First-principles data

| Crystal | System | Theory | Remark | Result |
|---|---|---|---|---|
| shorted PbTiO3-based FeCAP (P4mm phase, (001) orientation) with Pt(001) electrodes | 17 cation planes thick, ending in TiO2, fcc Pt strained to fit the film, abrupt single-domain model, at the interface that the polarization points away from | r²SCAN+rVV10 | not checked against measurements | surface density of contacts between the film's O and the electrode's Pt 13.3 per nm²; d_min(O_film–Pt_electrode) 2.07 Å; mean interfacial bond length between film O and electrode Pt 2.07 Å; surface density of contacts between the film's Ti and the electrode's Pt 26.6 per nm²; d_min(Ti_film–Pt_electrode) 3.04 Å; mean interfacial bond length between film Ti and electrode Pt 3.04 Å |
| shorted BaTiO3-based FeCAP (P4mm phase, (001) orientation) with Pt(001) electrodes | 17 cation planes thick, ending in BaO, at -3% biaxial strain, fcc Pt strained to fit the film, single domain, at the interface that the polarization points away from | r²SCAN+rVV10 | not checked against measurements; an interface reacted | surface density of contacts between the film's O and the electrode's Pt 6.8 per nm²; d_min(O_film–Pt_electrode) 2.04 Å; mean interfacial bond length between film O and electrode Pt 2.04 Å; surface density of contacts between the film's Ba and the electrode's Pt 33.8 per nm²; d_min(Ba_film–Pt_electrode) 2.99 Å; mean interfacial bond length between film Ba and electrode Pt 3.59 Å |
| FE Hf0.5Zr0.5O2(111) (Pca2_1) between (111)-oriented platinum plates with no voltage across them | 4 cation planes thick, ordered alloy, fcc Pt strained to fit the film, abrupt single-domain model, polarization counted from cubic fluorite, at the interface that the polarization points away from | r²SCAN+rVV10 | not checked against measurements; an electrode reconstructed | surface density of contacts between the film's O and the electrode's Pt 6.6 per nm²; d_min(O_film–Pt_electrode) 2.02 Å; mean interfacial bond length between film O and electrode Pt 2.10 Å; surface density of contacts between the film's Hf and the electrode's Pt 13.3 per nm²; d_min(Hf_film–Pt_electrode) 3.05 Å; mean interfacial bond length between film Hf and electrode Pt 3.45 Å |